rev-vdW-DF2 gives Nb3MoSe8 (Pmm2) (ε_biax = -3% in the (010) plane) (remark: doubtful: the k-mesh, or the interpolation on it, may be too coarse) a density of states within about 0.4 eV of the Fermi level of 0.644 states/eV per atom.